Computed values

With TASK, we obtain for V_O with added H near the a-La$_{2}$O$_{3}$/a-SiO$_{2}$ interface (0.3 Å into the amorphous SiO2 from interface 1) (remark: one site in one model; shallow levels aren't counted; the passivant doesn't stay bonded at the defect; includes a wider rearrangement of the stack; its depth differs with its charge) a stable charge with the Fermi level at the VBM of amorphous La2O3 of 3 e and a stable charge with the Fermi level at the CBM of amorphous La2O3 of -1 e.